First-principles data

cubic SrPt2 (space group Fd-3m), Ba on the Sr site, on 1 of 8 sublattice sites; DFT (PBEsol); ΔE_sub: 0.2 eV
PtS (space group P42/mmc), As substituting for S, under -0.75% of biaxial strain in the (001) plane, 1 in 16; DFT (PBE) (remark: doubtful: it includes the strain energy of another functional's geometry); ΔE_sub: 1.0 eV
trigonal Hf2Se3Te (space group P3m1), P on the Se site (site 3 of 3), on 1 of 12 sublattice sites; PBE+D3(BJ); ΔE_sub: 1.6 eV
SrCu2S2 (space group I4/mmm), As substituting for S, 1 in 10; SevenNet-l3i5 (machine-learned potential); ΔE_sub: 1.0 eV
δ-NbNi3, Mo on the Nb site, on 1 of 8 sublattice sites; MACE-MPA-0 (machine-learned potential); ΔE_sub: 0.8 eV
rhombohedral GeSiCSn (space group R3m), Ga on the Ge site (3-fold site), on 1 of 8 sublattice sites; DFT-LDA; ΔE_sub: 0.2 eV
rhombohedral Zr2MoRh3 (space group R-3m), Ta on the Zr site, -1.5% biaxial strain in the (0001) plane (cubic {111}), 1 in 8 substituted; DFT (PBE); ΔE_sub: 1.0 eV
tetragonal Ti3CrN4 (space group P4/mmm), C on the N site (next to 6 Ti), on 1 of 16 sublattice sites; DFT (PBEsol); ΔE_sub: 1.9 eV
trigonal InAl5N6 (space group P3m1), Si on the N site (site 6 of 6), on 1 of 24 sublattice sites; DFT (PBEsol); ΔE_sub: 5.4 eV
Hf2Ti4C3N3 (space group C2), B substituting for N (site 2 of 3), 1 in 9; r2SCAN meta-GGA (remark: doubtful); ΔE_sub: 2.8 eV
monoclinic GeSi4 (space group Cm), P on the Si site (site 1 of 8), on 1 of 24 sublattice sites; vdW-DF-cx (remark: doubtful: it includes the strain energy of another functional's geometry); ΔE_sub: 0.4 eV
rhombohedral CdSnF6 (space group R-3), Sb on the Sn site, on 1 of 4 sublattice sites; PBEsol+D3 (remark: doubtful: it includes the strain energy of another functional's geometry); ΔE_sub: 2.1 eV
triclinic SiO2 (space group P1), Ge on the Si site (site 2 of 4), on 1 of 8 sublattice sites; DFT (PBE) (remark: doubtful); ΔE_sub: 3.5 eV
rhombohedral MgCd3S4 (space group R3m), Cu on the Mg site, on 1 of 4 sublattice sites; MACE-MPA-0 (machine-learned potential); ΔE_sub: 2.7 eV
hexagonal TaSe2 (space group P6_3/mmc), Cl on the Se site, on 1 of 16 sublattice sites; PET-MAD-S 1.6 (machine-learned potential) (remark: doubtful: it includes the strain energy of another functional's geometry); ΔE_sub: -0.8 eV
cubic Ag2O, P on the O site, on 1 of 8 sublattice sites; r2SCAN meta-GGA (remark: doubtful); ΔE_sub: 1.7 eV
K2BiNbO6 (space group Fm-3m), W substituting for Bi, 1 in 4; DFT (PBEsol); ΔE_sub: -6.2 eV
Li3Ag (space group P63/mmc), Mg substituting for Li, 1 in 18; DFT (PBE) (remark: doubtful: it includes the strain energy of another functional's geometry); ΔE_sub: -0.1 eV
hcp Li (space group P63/mmc), Ga substituting for Li, 1 in 36; SCAN (remark: doubtful: it includes the strain energy of another functional's geometry); ΔE_sub: -0.9 eV
SrCuSb (space group P63/mmc), S substituting for Sb, 1 in 8; r2SCAN meta-GGA (remark: doubtful); ΔE_sub: 0.1 eV
KCu4S3 (space group P4/mmm), Se substituting for S (4-fold site), 1 in 12; PET-OMAD-S (machine-learned potential); ΔE_sub: 0.3 eV
tetragonal InAlSb2 (space group I-42d), Sn on the Sb site, on 1 of 16 sublattice sites; DFT (PBEsol); ΔE_sub: 0.8 eV
rhombohedral PbCdSSe (space group R3m), Bi on the Pb site, on 1 of 7 sublattice sites; MACE-MPA-0 (machine-learned potential); ΔE_sub: 0.3 eV
hexagonal Ti2MoCN2 (space group P-6m2), O on the N site, on 1 of 8 sublattice sites; DFT-LDA (remark: doubtful: it includes the strain energy of another functional's geometry); ΔE_sub: -1.1 eV
InGa2PAs2 (space group P3m1), Zn substituting for In, 1 in 4; SevenNet-0 (machine-learned potential); ΔE_sub: -0.2 eV
trigonal Mo3CrN4 (space group P-3m1), In on the Cr site, on 1 of 4 sublattice sites; optB88-vdW (remark: doubtful: it includes the strain energy of another functional's geometry); ΔE_sub: 4.3 eV
akimotoite (MgSiO3) (space group R-3), Au substituting for Mg, 1 in 14; DFT-LDA; ΔE_sub: 8.7 eV
trigonal GaB2As3 (space group P3m1), Zn on the B site (site 1 of 4), on 1 of 16 sublattice sites; DFT-LDA (remark: doubtful: it includes the strain energy of another functional's geometry); ΔE_sub: -0.3 eV
rhombohedral CdHgSeTe (space group R3m), In on the Cd site, on 1 of 7 sublattice sites; DFT-LDA; ΔE_sub: 0.6 eV
trigonal In3Al3P5As (space group P3m1), Sn on the In site (site 3 of 3), on 1 of 12 sublattice sites; MACE-MPA-0 (machine-learned potential); ΔE_sub: 0.5 eV
orthorhombic Ge2SiN4 (space group Imma), Al on the Si site, on 1 of 4 sublattice sites; DFT (PBEsol); ΔE_sub: 1.2 eV
cubic Hf3ZrN4 (space group Pm-3m), Sn on the Zr site, on 1 of 4 sublattice sites; DFT-LDA (remark: doubtful: it includes the strain energy of another functional's geometry); ΔE_sub: 6.5 eV